First-principles data

Within HSE06+SOC, hole carriers in orthorhombic KCuO<sub>2</sub> (space group Cmcm) is found to have a Seebeck coefficient at 900 K (doping 1e+18 per cm³) of 847 μV/K, a Seebeck coefficient at 900 K (doping 1e+19 per cm³) of 649 μV/K, a Seebeck coefficient at 900 K (doping 1e+20 per cm³) of 451 μV/K and a Seebeck coefficient at 900 K (doping 1e+21 per cm³) of 254 μV/K.

Hole carriers in triclinic CdC<sub>2</sub>O<sub>4</sub>·3H<sub>2</sub>O (space group P-1) was studied in r2SCAN+SOC (remark: The holes are so heavy that they may hop rather than move in bands, which the calculation assumes), where its Seebeck coefficient at 900 K (doping 1e+18 per cm³) equals 836 μV/K, its Seebeck coefficient at 900 K (doping 1e+19 per cm³) equals 638 μV/K, its Seebeck coefficient at 900 K (doping 1e+20 per cm³) equals 439 μV/K and its Seebeck coefficient at 900 K (doping 1e+21 per cm³) equals 241 μV/K.